DFT results

HfPtGe2(010) in Pmn21, orthorhombic, 11.5-Å-thick slab; PBEsol; average nearest-neighbor distance: 2.603 Å; extent of the slab's atomic coordinates along the surface normal: 9.987 Å; minimum nearest-neighbour distance: 2.526 Å
MnP-type tungsten monophosphide(100), 5.8-Å-thick slab; PBE; work function: 5.02 eV
Ti2PtNiSi2 in Pmn21, orthorhombic; PBE; density of states N(E) averaged over approximately EF ± 0.4 eV: 0.473 states/eV per atom
aluminium arsenide(110), 16.2-Å-thick slab; r2SCAN (remark: doubtful: it includes the strain energy of another functional's geometry); surface energy γ: 0.86 J/m²
Li2VAlO4 in Pmmn, orthorhombic; PBEsol; bulk elastic modulus: 121 GPa
W2MoGe2Si4 in Cm, monoclinic, neutral Mo-on-Ge antisite defect (Mo(Ge)) (next to 3 Ge, 3 Mo, 2 Si and 2 W), periodic cell with 27 atoms; PBEsol; density of states N(E) averaged over approximately EF ± 0.4 eV: 0.305 states/eV per atom
InGa4AlSb6 in P3m1, trigonal; PBE; calculated occupied-unoccupied gap: 0.000 eV
Co2Al3 in C2/m, monoclinic, Fe at the Co position (Fe(Co)), 16.7% Fe doping; PBEsol; unit-cell edge length a: 8.585 Å; lattice parameter b: 2.738 Å; length of lattice vector c: 6.466 Å; average distance from the dopant site to its 12 nearest neighbors: 2.583 Å; relative change in volume per atom: 0.014 %